Computed values

Calculations on a self-trapped electron in Cs2PtC2 (P-3m1) with DFT (r2SCAN) (remark: no self-trapped carrier was found) yield a self-trapping energy E<sub>ST</sub> of 0.00 eV.
Calculations on Cu at infinite dilution in hexagonal Fe<sub>3</sub>Sn with DFT (r2SCAN) (remark: it replaces Fe) yield a heat of solution ΔH<sub>sol</sub> at the solubility limit of 0.25 eV and a ΔV of 0.2 Å³ per solute atom.
With DFT (r2SCAN), we obtain for the (100) surface of tetragonal tantalum (P-42<sub>1</sub>m) (Ta termination above 2 Ta) a specific surface energy of 2.85 J/m². As measured, Ta (phase not stated) has a mean surface energy of 2.5 J/m² (at melting point).
With DD-RSH-CAM, we obtain for N incorporated on the Se sublattice in Cd2 Mg1 Se4 Zn1 (I-4) (remark: further charges may be stable) a charge-state transition level (+/-) referenced to the VBM of 0.80 eV and a charge-state transition level (+/-) under the CBM of 2.05 eV.